crystal & case & theory & remark & result \\
\hline
a single Sn adatom on Os(0001) & - & transition-state theory on PBEsol with r2SCAN+rVV10's prefactor & the same calculation in r2SCAN+rVV10 missed its lab check on barriers & site-to-site jump frequency per path along the easiest direction at 25 °C 1.4e+10 s⁻¹; site-to-site jump frequency per path along the easiest direction at 100 °C 3.6e+10 s⁻¹ \\
Cl in place of Si at the coincidence-lattice heterointerface of C54 TiSi2(001) and body-centred cubic Ta(110) & substituting for Si 3.2 Å from the interface plane, one solute atom per 1.18 nm², matched at 6:15 surface cells, rotated by 10.7°, Ta strained by 1.6% and 0.2%, with a the shortest axis and c the longest & r2SCAN & not checked against measurements; an idealized interface, with no sites tried inside the Ta & segregation energy from substitutional solution in the TiSi2 bulk (negative when the solute is bound) -0.82 eV \\